Computed values

Q: What does DFT-PBEsol give for BiO$_{2}$ (I4$_{1}$/amd)?
A: The DOS within ~0.2 eV of E$_{F}$ is 0.251 states/eV per atom, the G$_{VRH}$ is 19.70 GPa, the Young's modulus (Voigt–Reuss–Hill average) is 55.84 GPa, the energy difference ΔE with respect to the C2/c phase is 66.43 meV per atom and the Hill-averaged Poisson ratio is 0.417.

Task: estimate the r²SCAN+D3(BJ) result for NbPt$_{2}$Se$_{6}$ (C2/m).
Answer: DOS within ~0.2 eV of E$_{F}$ 0.503 states/eV per atom

Task: estimate the DFT-r2SCAN result for Co$_{2}$Cu (I4/mcm).
Answer: DOS within ~0.2 eV of E$_{F}$ 0.896 states/eV per atom, spin polarisation in the vicinity of the Fermi level -68.08 % and largest local magnetic moment (spin contribution) 1.966 μ_B

Task: estimate the DFT-r2SCAN result for V$_{2}$AlC (R3m).
Answer: DOS within ~0.2 eV of E$_{F}$ 0.528 states/eV per atom, average Fermi velocity 3.337 10⁵ m/s and energy difference ΔE with respect to the P63/mmc phase 15.94 meV per atom

Q: What does DFT (LDA) give for Ag$_{7}$In (Pmmm) (on the lattice of Ag7Al)?
A: The DOS within ~0.2 eV of E$_{F}$ is 0.268 states/eV per atom.

Q: What does HSE12s give for Fe$_{3}$RhSi$_{4}$ (R3)?
A: The DOS within ~0.2 eV of E$_{F}$ is 0.175 states/eV per atom, the spin polarisation in the vicinity of the Fermi level is 11.01 % and the largest local magnetic moment (spin contribution) is 2.865 μ_B.

Task: estimate the DFT-PBEsol result for Sc$_{4}$RhCo$_{2}$Hg (R$\bar{3}$m) (+2.4% biaxial strain in the (0001) plane).
Answer: DOS within ~0.2 eV of E$_{F}$ 0.667 states/eV per atom, spin polarisation in the vicinity of the Fermi level -4.36 %, largest local magnetic moment (spin contribution) 0.529 μ_B, elastic strain energy 10.37 meV per atom and mean in-plane stress σ$_{∥}$ (positive = tensile) 4.062 GPa

Task: estimate the DFT-PBEsol result for MoRhCo (P2$_{1}$/m).
Answer: DOS within ~0.2 eV of E$_{F}$ 0.994 states/eV per atom, G$_{VRH}$ 132.9 GPa, Young's modulus (Voigt–Reuss–Hill average) 346.1 GPa, Hill-averaged Poisson ratio 0.302, polycrystalline longitudinal sound velocity 6.499 km/s and transverse sound velocity v$_{t}$ of the polycrystalline aggregate 3.461 km/s

Q: What does DFT-HSE06 give for AgTeS$_{2}$ (Pmn2$_{1}$) (-1% biaxial strain in the (010) plane)?
A: The DOS within ~0.2 eV of E$_{F}$ is 0.113 states/eV per atom, the elastic strain energy is 0.673 meV per atom and the mean in-plane stress σ$_{∥}$ (positive = tensile) is -0.460 GPa.

Q: What does TPSS give for Ta3CoNi2Si3 (P3m1)?
A: The DOS within ~0.2 eV of E$_{F}$ is 0.598 states/eV per atom.

Task: estimate the DFT-HSE06 result for CoNi5Si3 (I-4m2) (on the lattice of CoPt5Si3).
Answer: DOS within ~0.2 eV of E$_{F}$ 0.281 states/eV per atom

Q: What does r²SCAN+D3(BJ)-ATM give for MgRuIn (Amm2)?
A: The DOS within ~0.2 eV of E$_{F}$ is 0.372 states/eV per atom.